Calculated properties

Formula, Space group, System, Method, Result
intermetallic AuAg, R-3m, "(11-20) face, thickness t = 5.8 Å", SevenNet-0 (machine-learned potential), specific surface energy 0.9 J m⁻²
ZrTiO4, Pmc21, "N substituting for O (next to 1 Ti and 2 Zr), 1 in 16", r²SCAN, substitution energy E_sub 5.6 eV
ZrTi5N6, C2/m, "(100) surface, 6.4 Å film", GGA-PBEsol, DOS within ~0.2 eV of EF 0.368 states/eV per atom
HfSiO4, F-43m, "(110) surface, 11.7 Å film", GGA-PBE, specific surface energy 1.5 J m⁻²